With DFT (LDA), we obtain for Ta2GaSe2 (R-3m) (-0.75% biaxial strain in the (0001) plane) a density of states within about 0.2 eV of the Fermi level of 0.441 states/eV per atom. With HSEsol+SOC, we obtain for Nb4Ta3Mo2 (P-3m1) (at 8 GPa) (remark: doubtful) a density of states within about 0.2 eV of the Fermi level of 0.786 states/eV per atom.